According to MACE-MPA-0+D3(BJ) (machine-learned potential), AgH4AsO4 (P2/m) has a formation energy of -0.88 eV per atom.